With PET-OMat-S (machine-learned potential), we obtain for Mn6Ga5Al [No. 65] a formation enthalpy of -0.17 eV per atom. With r2SCAN meta-GGA, we obtain for Zr3RuRh2 [P4/mmm] an electronic DOS in a window of about ±0.4 eV centered on the Fermi energy of 0.762 states/eV per atom. With HISS, we obtain for ZrTiAs2Te2 [Imm2] an electronic DOS in a window of about ±0.2 eV centered on the Fermi energy of 0.074 states/eV per atom. Calculations on MoRu2(0001) surface [No. 194] (film thickness 19.6 Å) with r2SCAN meta-GGA yield an avg. NN distance rNN of 2.628 Å, a slab thickness d between the centres of the outermost atoms of 17.28 Å and a minimum distance between any two atoms of 2.593 Å. Calculations on NiGaF6(10-10) surface [No. 148] (film thickness 5.6 Å) with r2SCAN meta-GGA yield a surface energy of 0.66 J m⁻². With r2SCAN+SOC, we obtain for aluminum replacing tin in Sc4Au3Sn [No. 166] (1 of 4 replaced) an electronic DOS in a window of about ±0.4 eV centered on the Fermi energy of 0.687 states/eV per atom. With r2SCAN meta-GGA, we obtain for BaAuGe(11-20) surface [No. 187] (film thickness 4.4 Å) an electronic DOS in a window of about ±0.2 eV centered on the Fermi energy of 1.138 states/eV per atom. With r2SCAN meta-GGA, we obtain for SrHOCl(11-20) surface [No. 186] (film thickness 4.1 Å) a surface energy of 0.49 J m⁻². With HSE06 hybrid DFT, we obtain for gold replacing platinum (site 2 of 5) in Ti5Pt5Ge3Si2 [No. 160] (x_Au = 20%) (remark: doubtful: the moment doesn't fit the electron count, so bands are partly filled on this k-mesh) a theoretical ε(lowest unoccupied) − ε(highest occupied) of 0.000 eV, a net spin magnetisation per cell of 0.875 μ_B and a maximum atom-resolved spin moment of 0.822 μ_B. Calculations on Sn5Ge7 [No. 156] with r2SCAN meta-GGA yield a lattice parameter a of 4.264 Å and a c-axis lattice parameter of 21.23 Å. With rVV10, we obtain for As substituting for Ta in 2H-TaSe2 [P63/mmc] (1 in 8) a ΔE_sub of 3.09 eV. Calculations on a (101) thin film of Ra2TeH2 (with a thickness of about 8 Å, orientation given in the ordered crystal's own axes) with DFT (PBEsol) yield a VBM depth below vacuum of 2.68 eV. Calculations on ordered Mg0.6Zn0.4(100) surface [No. 71] (film thickness 8.8 Å) with r2SCAN meta-GGA yield a surface energy of 0.93 J m⁻². With DFT (PBEsol), we obtain for MgVN2 [R-3m] a net magnetic moment μ of 0.04 Bohr magnetons per atom. Calculations on the (110) surface of BiAsSe [Pnma] (3.5 Å film) with DFT (PBEsol) yield a VBM depth below vacuum of 5.05 eV. Calculations on the (11-20) surface of Li2YO6I [R-3] (10.3 Å film) with DFT-LDA yield a conduction band minimum below the vacuum level of 5.33 eV.